DFT results

Q: What does PBEsol give for NpF$_{4}$ [I4$_{1}$/amd] (remark: without LO-TO splitting)?
A: The ω$_{max}$(Γ) is 463 1/cm.

Task: estimate the PET-MAD-S 1.6 (machine-learned potential) result for Ge$_{7}$S$_{6}$Te [R-3m] (remark: without LO-TO splitting).
Answer: ω$_{max}$(Γ) 243 1/cm

Q: What does HSE06 give for CdZnAg$_{2}$Pd$_{4}$ [P4/mmm] (remark: without LO-TO splitting)?
A: The ω$_{max}$(Γ) is 204 1/cm.

Task: estimate the PET-OMAD-S (machine-learned potential) result for Ag$_{2}$CaLi$_{2}$P$_{2}$ [R-3m] (remark: without LO-TO splitting).
Answer: ω$_{max}$(Γ) 399 1/cm

Task: estimate the PBEsol result for full-Heusler Ir$_{2}$MnSi (remark: without LO-TO splitting).
Answer: ω$_{max}$(Γ) 280 1/cm

Q: What does rVV10 give for C$_{22}$H$_{12}$N$_{2}$O$_{2}$S [P-1] (under an applied pressure of 2 GPa) (remark: without LO-TO splitting)?
A: The ω$_{max}$(Γ) is 3194 1/cm.

Q: What does MACE-MPA-0 (machine-learned potential) give for DyPdAl2 [Cmcm] (remark: without LO-TO splitting)?
A: The ω$_{max}$(Γ) is 322 1/cm.

Q: What does optPBE-vdW give for ReRuFeAl [F-43m] (remark: without LO-TO splitting)?
A: The ω$_{max}$(Γ) is 305 1/cm.

Task: estimate the PBEsol result for Bi$_{2}$Rb$_{6}$SC$_{4}$O$_{16}$ [Fd-3] (remark: without LO-TO splitting).
Answer: ω$_{max}$(Γ) 1329 1/cm

Q: What does PBEsol give for NbAlO$_{4}$ [P2$_{1}$2$_{1}$2] ((100) in-plane biaxial strain of +1%) (remark: without LO-TO splitting)?
A: The ω$_{max}$(Γ) is 812 1/cm.

Task: estimate the PET-MAD-S 1.6 (machine-learned potential) result for AgLaKFrCl$_{6}$ [F-43m] (remark: without LO-TO splitting).
Answer: ω$_{max}$(Γ) 292 1/cm

Task: estimate the EAM (force field) result for Pt2NiCu5 [C2/m] (remark: without LO-TO splitting).
Answer: ω$_{max}$(Γ) 275 1/cm

Task: estimate the PET-OMAD-S (machine-learned potential) result for Li2CdIn [F-43m] (remark: without LO-TO splitting).
Answer: ω$_{max}$(Γ) 316 1/cm

Q: What does MACE-MPA-0 (machine-learned potential) give for CdCa$_{2}$O$_{3}$ [Immm] (remark: without LO-TO splitting)?
A: The ω$_{max}$(Γ) is 394 1/cm.

Q: What does HISS+SOC give for Lu$_{2}$Sr$_{2}$O$_{5}$ [P4/mmm] (remark: without LO-TO splitting)?
A: The ω$_{max}$(Γ) is 759 1/cm.

Task: estimate the MACE-MPA-0 (machine-learned potential) result for Mg$_{2}$GeSn$_{3}$O$_{6}$ [Cm] (remark: doubtful: it relaxed to a cell whose proportions differ from the given one's by over 8%; without LO-TO splitting).
Answer: ω$_{max}$(Γ) 541 1/cm

Q: What does MACE-MPA-0+D3(BJ) (machine-learned potential) give for Ga$_{4}$SnO$_{7}$ [Pc] (remark: without LO-TO splitting)?
A: The ω$_{max}$(Γ) is 713 1/cm.

Task: estimate the MACE-MPA-0 (machine-learned potential) result for AlWF$_{6}$ [Fm-3m] (remark: without LO-TO splitting).
Answer: ω$_{max}$(Γ) 625 1/cm

Task: estimate the PBEsol result for OsAl2B2 [P4/mbm] (remark: without LO-TO splitting).
Answer: ω$_{max}$(Γ) 781 1/cm

Task: estimate the PBEsol result for Zn$_{5}$Hg$_{3}$S$_{7}$Se [P3m1] (remark: without LO-TO splitting).
Answer: ω$_{max}$(Γ) 332 1/cm

Task: estimate the PBEsol result for Ag$_{3}$Mg [Pmmn] (remark: without LO-TO splitting).
Answer: ω$_{max}$(Γ) 230 1/cm

Task: estimate the rev-vdW-DF2 result for SnZrPtSe$_{6}$ [P312] (remark: without LO-TO splitting).
Answer: ω$_{max}$(Γ) 223 1/cm

Task: estimate the PET-OMAD-S+D3(BJ) (machine-learned potential) result for As$_{2}$S$_{7}$ [P-1] (remark: without LO-TO splitting).
Answer: ω$_{max}$(Γ) 457 1/cm

Q: What does PET-OMAD-S (machine-learned potential) give for Sn$_{3}$Ge$_{7}$Pb$_{2}$ [Cm] (remark: without LO-TO splitting)?
A: The ω$_{max}$(Γ) is 237 1/cm.

Task: estimate the PBEsol result for Mg$_{3}$BeS$_{2}$Te$_{2}$ [R3m] (remark: without LO-TO splitting).
Answer: ω$_{max}$(Γ) 570 1/cm

Q: What does HSE06 give for LiAu$_{7}$ [I4/mmm] (remark: without LO-TO splitting)?
A: The ω$_{max}$(Γ) is 294 1/cm.

Task: estimate the MACE-MPA-0 (machine-learned potential) result for TaSc$_{2}$N$_{3}$O [Immm] (remark: without LO-TO splitting).
Answer: ω$_{max}$(Γ) 828 1/cm

Task: estimate the PET-OMat-S (machine-learned potential) result for Pb3Mg3SSe5 [P3m1] (remark: without LO-TO splitting).
Answer: ω$_{max}$(Γ) 294 1/cm

Q: What does PET-OMat-S (machine-learned potential) give for Ag5GaAs [P4/mmm] (remark: without LO-TO splitting)?
A: The ω$_{max}$(Γ) is 160 1/cm.

Task: estimate the PET-MAD-S 1.6 (machine-learned potential) result for SnSr$_{4}$S$_{5}$ [I4/m] (remark: without LO-TO splitting).
Answer: ω$_{max}$(Γ) 230 1/cm

Task: estimate the SevenNet-0 (machine-learned potential) result for Ga$_{3}$CuNiPdY$_{3}$ [P-6] (remark: doubtful: it relaxed to a cell whose proportions differ from the given one's by over 8%; without LO-TO splitting).
Answer: ω$_{max}$(Γ) 173 1/cm

Task: estimate the r2SCAN+D3(BJ) result for C$_{11}$H$_{15}$CuCl$_{2}$N$_{2}$O$_{2}$ [P1] (remark: without LO-TO splitting).
Answer: ω$_{max}$(Γ) 3567 1/cm